At the r2SCAN+rVV10 level, GeTeSe (Immm) shows a calculated SOC-corrected band gap of 0.00 eV. In experiments on Mn3Sn (P63/mmc), the band gap is 0 eV (a metal, no gap). At the r²SCAN level, Ni3Sn-type Mn₃Sn shows a calculated SOC-corrected band gap of 0.00 eV. According to r²SCAN, LuAuGe (P63mc) has a calculated SOC-corrected band gap of 0.00 eV. According to r2SCAN+rVV10, Nb3Te2 (I4/mmm) has a calculated SOC-corrected band gap of 0.00 eV. According to r²SCAN, Bi₂Cu₄S₅ (R3̄m) has a calculated SOC-corrected band gap of 0.00 eV.